PBEsol predicts that the NbW4(110) surface [C2/m] (slab thickness = 4.2 Å) has an E_vac − EF of 4.55 eV.

PBEsol gives ZnCdMnNbO6 [P1] a VRH Poisson's ratio of 0.305, a longitudinal sound velocity vl (polycrystalline) of 5.955 km s⁻¹, a S-wave velocity of the polycrystalline material of 3.154 km s⁻¹ and an elastic Debye temperature θD of 469.3 K.